DFT results

With r2SCAN, we obtain for Sr3Cr2N8 (R-3m, #166) (remark: doubtful: the average over energy may be far from the value at the Fermi level itself, and can even change the other way) a density of states within about 0.4 eV of the Fermi energy of 0.160 states/eV per atom.